Calculated properties

interstitial In near the interface of amorphous Al2O3 on amorphous InGa3Zn2O8, 3.8 Å into the amorphous InGa3Zn2O8 from interface 1, bonded to 5 O at charge +3 by DFT-r2SCAN (remark: one site in one model; shallow levels aren't counted; includes a wider rearrangement of the stack; the defect moves or rebonds away from this site) => stable charge state across the a-InGa3Zn2O8 band gap 3 e